Calculated properties

- 6H-CSi, initial structure: P63mc, variant 2: PBE (remark: doubtful: it includes the strain energy of another functional's geometry) energy relative to the P63mc (form 1) structure -0.03 meV/atom
- 15R-ZnS (R3m): PET-MAD-S 1.6 (machine-learned potential) energy relative to the P63mc (form 1) structure -0.94 meV/atom